First-principles data

Crystal & Method & Minimum optical phonon frequency ω$_{min}$ at the Γ point (imaginary modes negative) [cm⁻¹] \\
\hline
monoclinic Ag$_2$CO$_3$ & HISS & 19.92 \\